Calculated properties

the gas-phase dissociation Ni(CO)2(NCMe)⁺ (rearranged) → Ni(CO)(NCMe) + CO⁺ (NCMe: acetonitrile) was studied in ωB97M-V//ωB97X-D3(BJ) (remark: not checked against measurements; unsure, as CCSD(T) disagrees; the double hybrid and the other functionals disagree), where its energy change on dissociation at 0 K equals 9.10 eV.
Within ωB97M-V//ωB97X-D3(BJ), the gas-phase dissociation NbF5(SMe2)⁺ (in loosely held pieces) → NbF5 + Me2S⁺ (remark: not checked against measurements) is found to have an energy change on dissociation at 0 K of 0.35 eV.
Within ωB97M-V//ωB97X-D3(BJ), the gas-phase dissociation TiF2(NMe2)2⁺ → TiF2(NMe2) + NMe2⁺ (rearranged) (remark: not checked against measurements) is found to have an energy change on dissociation at 0 K of 1.07 eV.
the gas-phase dissociation Sb(NMe2)2⁺ → Sb(NMe2) + NMe2⁺ (rearranged) was studied in ωB97M-V//ωB97X-D3(BJ) (remark: not checked against measurements; a ground state's spin is unsure), where its energy change on dissociation at 0 K equals 1.76 eV.
Within ωB97M-V//ωB97X-D3(BJ), the gas-phase dissociation La(OH)(OEt)2⁻ → La(OEt)2 + OH⁻ (remark: not checked against measurements) is found to have an energy change on dissociation at 0 K of 3.82 eV.
the gas-phase dissociation BCpMe2⁻ → BMe2 + Cp⁻ was studied in ωB97M-V//ωB97X-D3(BJ) (remark: not checked against measurements), where its energy change on dissociation at 0 K equals 1.95 eV.
the gas-phase fragmentation of precursor ion Cr(C₆H₆)(CO)₃⁺ to product ion Cr(CO)₃⁺ and neutral C₆H₆ was studied in ωB97M-V//ωB97X-D3(BJ) (remark: not checked against measurements; far from the other functionals; the double hybrid and the other functionals disagree), where its energy change on dissociation at 0 K equals 1.68 eV.
the gas-phase dissociation Nb(iPr)Cl4⁻ → Nb(iPr)Cl3⁻ + Cl was studied in ωB97M-V//ωB97X-D3(BJ) (remark: not checked against measurements), where its energy change on dissociation at 0 K equals 3.83 eV.
the gas-phase dissociation Zr(OMe)4(SMe2)⁺ → Zr(OMe)4⁺ + Me2S was studied in ωB97M-V//ωB97X-D3(BJ) (remark: not checked against measurements), where its energy change on dissociation at 0 K equals 1.51 eV.
the gas-phase dissociation Mg(EtCp)F⁺ → Mg(EtCp)⁺ + F was studied in ωB97M-V//ωB97X-D3(BJ) (remark: not checked against measurements), where its energy change on dissociation at 0 K equals 4.09 eV.
Within ωB97M-V//ωB97X-D3(BJ), the gas-phase dissociation Si(allyl)Cl3⁻ → Si(allyl)Cl2⁻ + Cl (remark: not checked against measurements) is found to have an energy change on dissociation at 0 K of 2.73 eV.
Within ωB97M-V//ωB97X-D3(BJ), the gas-phase dissociation La(OEt)3⁺ → La(OEt)2 + OEt⁺ (rearranged) (remark: not checked against measurements) is found to have an energy change on dissociation at 0 K of 2.84 eV.
Within ωB97M-V//ωB97X-D3(BJ), the gas-phase fragmentation of precursor ion La(NCO)₃⁺ to product ion La(NCO)₂⁺ and neutral NCO (remark: not checked against measurements) is found to have an energy change on dissociation at 0 K of 1.23 eV.
Within ωB97M-V//ωB97X-D3(BJ), the gas-phase dissociation BPhCl2⁺ → BPhCl + Cl⁺ (remark: not checked against measurements) is found to have an energy change on dissociation at 0 K of 9.09 eV.
the gas-phase dissociation RhCp(NH3)⁻ (rearranged) → Rh(NH3)⁻ (as loosely held pieces) + Cp was studied in ωB97M-V//ωB97X-D3(BJ) (remark: not checked against measurements; the ion is at best metastable; a dipole-bound anion wouldn't show in this basis), where its energy change on dissociation at 0 K equals 3.03 eV.
Within ωB97M-V//ωB97X-D3(BJ), the gas-phase dissociation Mn(OH)(hfac)⁺ → Mn(OH) + hfac⁺ (rearranged) (hfac: hexafluoroacetylacetonato) (remark: not checked against measurements) is found to have an energy change on dissociation at 0 K of 6.00 eV.